Task: estimate the DFT-r2SCAN result for CHf2Se MAX phase (+2.4% biaxial strain in the (0001) plane).
Answer: density of states within about 0.2 eV of the Fermi level 0.173 states/eV per atom, energy relative to the unstrained cell 19.05 meV/atom and mean in-plane stress, positive in tension 7.844 GPa

Q: What does PET-MAD-S 1.6 (machine-learned potential) give for Cd4Po2SSe [Ama2, no. 40]?
A: The formation energy is -0.55 eV per atom.

Task: estimate the HSEsol result for B6Bi3PSb2 [P3m1, no. 156] (+0.8% uniaxial strain along [1-100]).
Answer: calculated band gap 0.38 eV

Q: What does MS1 give for CuGa2Ti6 [P-62m, no. 189] (remark: doubtful: it includes the strain energy of another functional's geometry)?
A: The formation energy is -0.31 eV per atom.